Crystal; Space group; Case; Method; Formation energy per atom [eV per atom]
KBa3Sn2TaO10; P4/nmm; -; r2SCAN; -2.68
WAlGe; P3212; -; r2SCAN; -0.08
ThPtIn; P-62m; -; r2SCAN; -1.08
Mg4TiO5; C2/m; -; r2SCAN+U; -2.89
SnPO4; C2/m; -; HSE06; -1.99
Ag3Al2V3O12; Ia-3d; -; r2SCAN; -2.20
Y2RuIr3; R-3m; -; r2SCAN; -0.74
TlMg7RhSn15O40; P1; -; HSE06; -1.80
Mn4Fe4Si7; I4/mmm; -; r2SCAN; -0.22
Tl2S3; P3m1; -; r2SCAN; -0.15
CsNi3Ge2Si2; R-3m; -; r2SCAN+rVV10; -0.28
PdRuF6; R-3; -; r2SCAN; -1.79
Hf5Ti8Se12S14; P-3m1; -; r2SCAN+rVV10; -1.49
MoZn4In7Sn4P15Cl; P1; -; r2SCANh; -0.29
Ru2HfGe; Fm-3m; -; HSE06; -0.90
Zr2CN; P6_3/mmc; -; r2SCAN; -1.35
MnRuTe; F-43m; -; r2SCAN; -0.16
MgInSnAs3; Imm2; -; r2SCAN+rVV10; -0.34
CaBe8N6; C2/m; -; r2SCAN; -1.18
Hf2Ti9SbO24; P1; -; HSE06; -3.07
BaPt4; R-3m; -; r2SCAN; -0.62
CuIn2Sn2; P4bm; -; r2SCAN; 0.04
MoCrAl4; F222; no spin; r2SCAN; -0.06
Na2La2Ag(BO3)3; Amm2; -; r2SCAN; -2.68